Simulation summary

When one Cl2 molecule in GeS₂ in the amorphous state (lowest-energy site in one cell, centered 3.15 Å from the nearest atom of the pristine glass, shortest contact Cl–S 3.07 Å) is calculated with r²SCAN on r²SCAN+rVV10 geometries (remark: not checked against measurements; a learned potential made the glass; for the intact gas, which may also react with the glass), the E(host + dissolved gas) − E(host) − E(free gas) is -0.14 eV.